Computed values

- Ti3AsN [P63/mmc]: SCAN+rVV10 volume 13.7 Å³ per atom
- Zr<sub>3</sub>S<sub>3</sub>SeTe<sub>2</sub> [Cm]: HISS computed band gap 1.09 eV
- Mg<sub>2</sub>PbZnSe<sub>4</sub> [I-42m]: DFT-r2SCAN volume 28.1 Å³ per atom
- B20 PtAl, +3.6% strain applied along the [111] axis: DFT-r2SCAN lattice constant a 4.902 Å, density 12.54 g/cm³, mean distance to the nearest neighbour 2.594 Å, shortest distance from Pt to its first shell of neighbours 2.589 Å, longest distance from Pt to its first shell of neighbours 2.717 Å, mean transverse strain -1.100 % [measured: unstrained PtAl (B20, P213): a = 4.855 Å; unstrained PtAl (P213): density 12.8 g/cm³ (X-ray)]
- Mg3Nb2O8 [R-3m]: DFT-r2SCAN highest zone-centre vibration of the computed cell 863.8 cm⁻¹
- CoNi<sub>3</sub>Cu<sub>2</sub>Sn<sub>2</sub> [Fmmm], under 6 GPa pressure: SevenNet-0 (machine-learned potential) volume 12.9 Å³ per atom
- AgNi<sub>4</sub>Zn<sub>5</sub> [P4/mmm]: DFT-HSE06 (remark: doubtful: it includes the strain energy of another functional's geometry) energy of formation -0.21 eV per atom
- Mn3Co4Ge [I4/mmm], +0.8% biaxial strain in the (100) plane: DFT-PBEsol lowest optical phonon at the zone centre (negative if imaginary) 167.7 cm⁻¹